compound, space group, functional, result
Ta2WOs, Fm-3m, PBEsol, "phonon contribution to the resistivity at T = 300 K along the best-conducting axis, including spin-orbit effects 11.27 micro-ohm cm; ρ_max/ρ_min over crystal directions (SOC included) 1; electrical resistivity due to phonon scattering at 77 K in the Ziman approximation, with spin-orbit interaction 1.61 micro-ohm cm; phonon-limited TCR at 300 K with SOC 0.36 % per K; τ_Drude (300 K, SOC) 32.7 fs; unscreened plasma energy ħω_p (PBEsol, spin-orbit interaction included) 3.64 eV"
hexagonal WP, P-6m2, PBEsol, "phonon contribution to the resistivity at T = 300 K along the best-conducting axis, including spin-orbit effects 7.48 micro-ohm cm; ρ_max/ρ_min over crystal directions (SOC included) 1.7; ρ(300 K) with SOC for 8 nm × 8 nm wire 14.5 micro-ohm cm"
half-Heusler MgCuBi, F-43m, PBEsol, "phonon contribution to the resistivity at T = 300 K along the best-conducting axis, including spin-orbit effects 17.46 micro-ohm cm; ρ_max/ρ_min over crystal directions (SOC included) 1; electrical resistivity due to phonon scattering at 77 K in the Ziman approximation, with spin-orbit interaction 3.43 micro-ohm cm; phonon-limited TCR at 300 K with SOC 0.35 % per K; τ_Drude (300 K, SOC) 24.8 fs; unscreened plasma energy ħω_p (PBEsol, spin-orbit interaction included) 3.36 eV"
cubic ReNb, Pm-3m, PBEsol, "phonon contribution to the resistivity at T = 300 K along the best-conducting axis, including spin-orbit effects 4.70 micro-ohm cm; ρ_max/ρ_min over crystal directions (SOC included) 1; ρ(300 K) with SOC for 8 nm × 8 nm wire 21.8 micro-ohm cm"
hexagonal PdIrLi2, P-6m2, PBEsol, "phonon contribution to the resistivity at T = 300 K along the best-conducting axis, including spin-orbit effects 5.49 micro-ohm cm; electrical resistivity due to phonon scattering at 77 K in the Ziman approximation, with spin-orbit interaction 1.37 micro-ohm cm; phonon-limited TCR at 300 K with SOC 0.36 % per K; τ_Drude (300 K, SOC) 18.8 fs; unscreened plasma energy ħω_p (PBEsol, spin-orbit interaction included) 5.68 eV; ρ(300 K) with SOC for 8 nm × 8 nm wire 11.5 micro-ohm cm"
L10 PtZn, P4/mmm, PBEsol, "phonon contribution to the resistivity at T = 300 K along the best-conducting axis, including spin-orbit effects 2.84 micro-ohm cm; ρ_max/ρ_min over crystal directions (SOC included) 1.43; electrical resistivity due to phonon scattering at 77 K in the Ziman approximation, with spin-orbit interaction 0.68 micro-ohm cm; phonon-limited TCR at 300 K with SOC 0.35 % per K; τ_Drude (300 K, SOC) 27.4 fs; unscreened plasma energy ħω_p (PBEsol, spin-orbit interaction included) 7.10 eV"
hexagonal SnIr, P-62m, PBEsol, "phonon contribution to the resistivity at T = 300 K along the best-conducting axis, including spin-orbit effects 2.49 micro-ohm cm; ρ_max/ρ_min over crystal directions (SOC included) 23.47; electrical resistivity due to phonon scattering at 77 K in the Ziman approximation, with spin-orbit interaction 1.33 micro-ohm cm; phonon-limited TCR at 300 K with SOC 0.349 % per K; τ_Drude (300 K, SOC) 26.0 fs; unscreened plasma energy ħω_p (PBEsol, spin-orbit interaction included) 5.22 eV"
B2 ThTe, -, PBEsol, "phonon contribution to the resistivity at T = 300 K along the best-conducting axis, including spin-orbit effects 8.41 micro-ohm cm; ρ_max/ρ_min over crystal directions (SOC included) 1; electrical resistivity due to phonon scattering at 77 K in the Ziman approximation, with spin-orbit interaction 1.61 micro-ohm cm; phonon-limited TCR at 300 K with SOC 0.35 % per K; τ_Drude (300 K, SOC) 36.2 fs; unscreened plasma energy ħω_p (PBEsol, spin-orbit interaction included) 4.01 eV"
cubic Ir2MgSc, Fm-3m, PBEsol, "phonon contribution to the resistivity at T = 300 K along the best-conducting axis, including spin-orbit effects 5.41 micro-ohm cm; ρ_max/ρ_min over crystal directions (SOC included) 1; electrical resistivity due to phonon scattering at 77 K in the Ziman approximation, with spin-orbit interaction 0.94 micro-ohm cm; phonon-limited TCR at 300 K with SOC 0.359 % per K; τ_Drude (300 K, SOC) 22.7 fs; unscreened plasma energy ħω_p (PBEsol, spin-orbit interaction included) 6.32 eV"
hexagonal BeTaB, P-6m2, PBEsol, "phonon contribution to the resistivity at T = 300 K along the best-conducting axis, including spin-orbit effects 11.11 micro-ohm cm; ρ_max/ρ_min over crystal directions (SOC included) 1.07; electrical resistivity due to phonon scattering at 77 K in the Ziman approximation, with spin-orbit interaction 1.15 micro-ohm cm; phonon-limited TCR at 300 K with SOC 0.47 % per K; τ_Drude (300 K, SOC) 125.1 fs; unscreened plasma energy ħω_p (PBEsol, spin-orbit interaction included) 1.86 eV"
LiPtH2, R-3m, PBEsol, "phonon contribution to the resistivity at T = 300 K along the best-conducting axis, including spin-orbit effects 3.98 micro-ohm cm; ρ_max/ρ_min over crystal directions (SOC included) 120.81; electrical resistivity due to phonon scattering at 77 K in the Ziman approximation, with spin-orbit interaction 1.01 micro-ohm cm; phonon-limited TCR at 300 K with SOC 0.364 % per K; τ_Drude (300 K, SOC) 33.6 fs; unscreened plasma energy ħω_p (PBEsol, spin-orbit interaction included) 4.95 eV"